Compound & Symmetry & Case & Theory & ¹⁷O HFC principal value Aii (lowest in magnitude) [MHz] & Intermediate-magnitude principal value of the ¹⁷O hyperfine tensor [MHz] & Principal component of A(¹⁷O) with the largest absolute value [MHz] & A_iso^core(¹⁷O) [MHz] \\
\hline
alpha-quartz SiO2 & P3221 & oxygen-site vacancy paired with a zirconium-on-silicon substitution (V_O–Zr_Si), charge -1, spin 1/2, about C1 symmetry, nucleus: O with 2 Si at 1.59 to 1.68 Å, 3.81 Å from the atom with the most spin & HSE & -14.2 & -14.9 & -19.4 & 0.70 \\